First-principles data

- YbNi2As2 (No. 139), -1% biaxial strain in the (100) plane: PBEsol (remark: doubtful: the average over energy may be far from the value at the Fermi level itself, and can even change the other way) density of electronic states g(E) within roughly 0.2 eV on either side of the Fermi level 0.940 states/eV per atom